crystal & space group & case & functional & remark & result \\
\hline
trigonal SrRuTeO$_{6}$ & P312 & -1.6% [0001] uniaxial strain & PBEsol & - & net magnetic moment 0.22 μB/atom \\
Hf2SiO & P63/mmc & +1.5% biaxial strain in the (0001) plane & r²SCAN+SOC & - & volume 14.7 Å³/atom \\
trigonal Cd$_{5}$ZnSe$_{2}$Te$_{4}$ & P3m1 & - & r²SCAN & without LO-TO splitting & highest zone-center phonon frequency 193 cm-1 \\
V2Sn & I4/mmm & +1% biaxial strain in the (100) plane & GAM & - & lowest optical phonon at the zone centre (negative if imaginary) 192.2 cm⁻¹ \\
tetragonal Ta$_{4}$AlW$_{5}$ & P4/mmm & - & r²SCAN & - & density of states within about 0.2 eV of the Fermi level 0.694 states/eV per atom \\
tetragonal Pt$_{2}$AgAu$_{5}$ & I4/mmm & -3% [110] uniaxial strain & TM & - & density of states within about 0.2 eV of the Fermi level 0.405 states/eV per atom; energy relative to the unstrained cell 2.128 meV/atom; uniaxial stress, positive in tension -1.426 GPa \\
monoclinic K$_{4}$H$_{2}$SeSI$_{2}$ & Pm & - & LDA & - & formation energy -1.19 eV/atom \\
hexagonal Ag$_{3}$Rh & P6$_{3}$/mmc & - & HSE06 & doubtful: it includes the strain energy of another functional's geometry & formation energy 0.23 eV/atom \\
BeZn4S3Te2 & R3m & - & PBEsol & - & volume 21.5 Å³/atom \\
tetragonal PbTiO$_{3}$ & P4mm & [100]–[001] shear strain: +3.6% & PBE0-1/3 & - & calculated smallest direct gap 5.238 eV \\
tetragonal ZrMo$_{5}$Ge$_{2}$ & P$\bar{4}$m2 & - & MACE-MPA-0 (machine-learned potential) & - & formation energy -0.19 eV/atom \\
K4Ca2Cd2BiSb3 & Fmm2 & - & HSE06 & - & volume 35.5 Å³/atom \\